First-principles data

Q: What does r²SCAN ΔSCF on HSE06 geometries give for an added S atom (bonded to 1 Ga at 2.25 Å and 3 In at 2.55 to 2.77 Å; 1.6 Å into the amorphous InGaZnO4 from the interface) at an O vacancy with added S (charge 0; 1.6 Å into the amorphous InGaZnO4 from the interface) in a stack of amorphous Al2O3 on amorphous InGaZnO4 (remark: atoms' shifts narrowly missed their lab check; one small model of the interface)?
A: The core-level S 2p3/2 binding energy (from the valence band maximum of amorphous InGaZnO4, calibrated to one measured line) is 159.67 eV.

Q: What does r²SCAN ΔSCF on r²SCAN+rVV10 geometries give for an S atom (in a molecule with no bond to the surface; bonded to 3 O and C; accepting an H bond from O) of intact adsorbed MeSO3H on (2×1)-reconstructed Si(100) surface with one Si–OH and one Si–H per dimer, all Si–OH on the same side of the row (coverage 0.85 per nm²) (remark: its lab check passed, but had no case like this; the surface is metastable, as it has a lower form; at best metastable, as a reacted form is lower)?
A: The core-level S 2p3/2 binding energy (from the vacuum level of the adsorbate-free surface, calibrated to one measured line) is 173.56 eV.

Q: What does HSE06 ΔSCF on r²SCAN+rVV10 geometries give for an S atom (in ClHSSb; bonded to H and Sb; accepting an H bond from O) of the adsorbed product of the step O-SbCl2* + H2S → O-SbCl(SH)* + HCl (earlier: SbCl3 binds at O-H and loses Cl as HCl) on α-cristobalite SiO2(101) with 4.9 single silanols per nm² (coverage 0.61 per nm²) (remark: its lab check passed, but had no case like this; the product may have lower forms; less sure, as electrons probably drifted into a level that the hole pulls down)?
A: The core-level S 2p3/2 binding energy (from the vacuum level of the adsorbate-free surface, calibrated to one measured line) is 168.60 eV.

Task: estimate the r²SCAN ΔSCF on HSE06 geometries result for an added S atom (bonded to 1 As at 2.39 Å, 1 Ga at 2.52 Å and 1 In at 2.54 Å; 1.3 Å into the In0.5Ga0.5As from the interface) at an As dangling bond (backed by one As, one Ga and one In) with S in place of the As (charge 0; 1.3 Å into the In0.5Ga0.5As from the interface) in a stack of Al2O3 film on the As-terminated In0.5Ga0.5As(001) substrate (remark: atoms' shifts narrowly missed their lab check; one small model of the interface; the alloy is an ordered stand-in).
Answer: core-level S 2p3/2 binding energy (from the valence band maximum of In0.5Ga0.5As, calibrated to one measured line) 161.62 eV